Calculated properties

hydroxylated α-Al₂O₃(0001) slab carrying 15.3 bridging OH groups per square nanometer of surface, O atom (in a molecule with no bond to the surface; bonded to C; accepting 2 H bonds from O) of intact adsorbed benzaldehyde, coverage 0.73 per nm²
functional: HSE06 ΔSCF on r2SCAN+rVV10 geometries
remark: not checked against measurements; less sure, as electrons probably drifted into a level that the hole pulls down
core-level O 1s binding-energy shift (relative to O bonded to C in gaseous benzaldehyde): -1.01 eV